Calculated properties

[PBE] Cd₂S₂SeZn in P3m1: bulk modulus K = 53 GPa
[SevenNet-0 (machine-learned potential)] C₂HfSi in P6₃mc: bulk modulus K = 193 GPa
[Stillinger-Weber (force field)] ordered HgS₀.₆Se₀.₄ in R3m: bulk modulus K = 61 GPa
[PET-MAD-S 1.6 (machine-learned potential)] HfS₂ in Fd3̄m: bulk modulus K = 47 GPa [experiment: HfS2 (P-3m1): bulk modulus 31.9 GPa]
[PET-OMat-S (machine-learned potential)] CoPdSi₂ in P2₁: bulk modulus K = 183 GPa
[SevenNet-0 (machine-learned potential)] NbO₆Sr₂Ti in P4/mmm: bulk modulus K = 165 GPa
[PET-OMAD-S (machine-learned potential)] Al2PAs in R3m: bulk modulus K = 75 GPa
[MACE-MPA-0 (machine-learned potential)] AuFe₉Sn₂ in Cmmm: bulk modulus K = 148 GPa
[PET-OMat-S (machine-learned potential)] MnNa₂NiO₄ in I4̄m2: bulk modulus K = 98 GPa
[SevenNet-l3i5+D3(BJ) (machine-learned potential)] ordered In₀.₅Al₁.₅O₃ in R3: bulk modulus K = 209 GPa
[PET-OMat-S (machine-learned potential)] Hf₂N₄VZr in Cmmm: bulk modulus K = 249 GPa
[PBE+D3(BJ)] ordered HfS₁.₅Se₀.₅ in P3m1: bulk modulus K = 39 GPa
[PET-OMat-S (machine-learned potential)] C₂Mo₃P in R32: bulk modulus K = 283 GPa
[SevenNet-l3i5 (machine-learned potential)] KLaO₆Ta₂ in P4/mmm: bulk modulus K = 183 GPa
[PET-OMat-S (machine-learned potential)] HfSe2 in I-42d: bulk modulus K = 7 GPa
[MACE-MPA-0+D3(BJ) (machine-learned potential)] Ba₃Hf₂O₉Zr in Cmmm: bulk modulus K = 162 GPa
[MACE-MPA-0 (machine-learned potential)] HfO₄Ta in P2₁/c: bulk modulus K = 216 GPa
[PET-OMAD-S (machine-learned potential)] Ga2NP in P3m1: bulk modulus K = 108 GPa
[LDA] Bi₂OSr₄ in I4/mmm: bulk modulus K = 48 GPa
[PET-OMat-S (machine-learned potential)] Zr2CN in P4/mmm: bulk modulus K = 231 GPa
[PET-MAD-S 1.6 (machine-learned potential)] MgZrRuIn in P4mm: bulk modulus K = 83 GPa
[MACE-MPA-0 (machine-learned potential)] Fe₂NiPt in R3m: bulk modulus K = 171 GPa
[PBE] Ge₂NbSi₂Ti₃ in Pmmm: bulk modulus K = 129 GPa
[PBEsol] GaIn₂P₃ in I4̄m2: bulk modulus K = 72 GPa